{"formula": "HgBeS2", "sg": "I-42d", "case": "(110) surface", "xc": "band alignment in G0W0 (on r2SCAN's bands)", "ionization energy (G0W0) [eV]": 7.06, "one-shot GW electron affinity at the most stable facet [eV]": 4.23}